Compound; Space group; Functional; Result
Na2AmF6; P-1; DFT (r2SCAN); heat of formation -3.34 eV per atom
Fe4Rh; I4/m; DFT (r2SCAN); "real part of the dielectric function at 633 nm -2.8; imaginary part of the relative permittivity at 633 nm 23"
Pd8GaSn2; Immm; DFT (r2SCAN); "real part of the dielectric function at 633 nm -7.5; imaginary part of the relative permittivity at 633 nm 15"
Sc5Co4Sn; P4/mmm; DFT (r2SCAN); "ratio of absorption cross-section to particle volume for a small sphere suspended in water at wavelengths of 400 to 700 nm 11 μm²/μm³; ratio of absorption cross-section to particle volume for a small sphere suspended in water at wavelengths of 700 to 1350 nm 5.7 μm²/μm³"